unsupported 6-cation-layer (100) slab cleaved from ferroelectric o-Hf<sub>0.5</sub>Zr<sub>0.5</sub>O<sub>2</sub> (Pca21), polarization along the c axis, alternating Hf/Zr layers, coverage of 2 NH<sub>3</sub> per 26 Å² on each surface | r2SCAN+rVV10 (remark: not checked against measurements) | layer-resolved ECoN, cation layer 6 from the positive (P+) polar surface 5.4